{"formula": "bare (111)-oriented nickel surface", "case": "ordered monolayer of the carboxylic acid C12H24O2 (R-COOH → RCOO* + ½ H2, R = undecyl), areal density 3.85 nm⁻², 1-molecule supercell", "xc": "r2SCAN+rVV10 on rev-vdW-DF2 geometries", "remark": "not checked against measurements; uncertain by about 0.2 μB", "change in the ferromagnetic slab's spin moment on coating [μB per molecule]": 0.2}